First-principles data

wurtzite GaN (P63mc), Al on Ga's site next to interstitial Be, charge +2, Cs symmetry, local vibrational mode: the 5th highest of 10 found about its light atoms, in a phonon gap by DFT (r2SCAN) (remark: further local modes may be missing) -> fraction of the mode's kinetic energy on an N atom 1.67 Å from the defect's Be (larger fraction of 2 such atoms) 0.18, fractional contribution of the defect's aluminum atom to the kinetic energy of the mode 0.18, normalized kinetic energy distribution (KED) weight in the mode for a neighboring N atom 1.68 Å away from the defect's Be 0.15, mode kinetic energy fraction on N at 1.67 Å from the defect Be atom (lower value of 2 such neighbors) 0.14, fractional contribution of the defect's beryllium atom to the kinetic energy of the mode 0.07, normalized kinetic energy distribution (KED) weight in the mode for a neighboring N atom 1.83 Å away from the defect's Al 0.03